DFT results

With revPBE, we obtain for CoAgSi2 (Pmc21) (biaxial ε_∥ = -3%, (100) plane) a N(E) within ~0.2 eV of E_F of 0.350 states/eV per atom. Calculations on TaVSe5 (I4mm) with DFT-PBEsol yield a N(E) within ~0.2 eV of E_F of 0.660 states/eV per atom and a spin polarization near the Fermi level of 4.49 %. Calculations on TaNb3N4 (P3m1) with DFT-PBEsol yield a N(E) within ~0.2 eV of E_F of 0.272 states/eV per atom. With WC, we obtain for ZrN (P63/mmc) (biaxial ε_∥ = -1.5%, (0001) plane) a N(E) within ~0.2 eV of E_F of 0.280 states/eV per atom, an energy relative to the unstrained structure of 9.969 meV per atom and a direction-averaged in-plane stress σ_ip (positive for tension) of -8.977 GPa. Calculations on TaMoS2Se2 (P3m1) (biaxial ε_∥ = -2.25%, (0001) plane) with revTPSS yield a N(E) within ~0.2 eV of E_F of 0.442 states/eV per atom. Calculations on GeScSbSe2Te2 (I-4m2) with DFT-PBE (remark: doubtful) yield a N(E) within ~0.2 eV of E_F of 0.156 states/eV per atom. With RPBE, we obtain for Ag5CuSn2 (Pm) (+1% [001] uniaxial strain, lateral dimensions fixed) a N(E) within ~0.2 eV of E_F of 0.256 states/eV per atom. With DFT (r2SCAN), we obtain for BaCrSb2 (I4/mmm) a N(E) within ~0.2 eV of E_F of 0.646 states/eV per atom and a largest atomic spin magnetic moment of 3.647 μB. With DFT-PBE, we obtain for PtCu (Pmmn) a N(E) within ~0.2 eV of E_F of 0.790 states/eV per atom and a mean carrier speed at the Fermi energy of 3.583 10⁵ m/s. Calculations on TiN (same cell size and shape as HfN) with DFT-PBE yield a N(E) within ~0.2 eV of E_F of 0.574 states/eV per atom, a mean carrier speed at the Fermi energy of 5.546 10⁵ m/s, an isotropic shear modulus μ (Hill approximation) of 95.57 GPa, a polycrystalline Young's modulus (Hill) of 220.6 GPa, a C11 of 187.8 GPa and a C12 of 65.46 GPa. As measured, unstrained TiN (cubic, Fm-3m) has a shear modulus of 192 GPa. As measured, unstrained TiN (rock-salt, Fm-3m) has a Young's modulus of 466 GPa. With WC, we obtain for PtAu (P-6m2) (+0.5% uniaxial strain along [0001]) a N(E) within ~0.2 eV of E_F of 0.511 states/eV per atom and a mean carrier speed at the Fermi energy of 7.289 10⁵ m/s. With MS2, we obtain for LaO (Fm-3m) a N(E) within ~0.2 eV of E_F of 0.477 states/eV per atom and a mean carrier speed at the Fermi energy of 7.395 10⁵ m/s.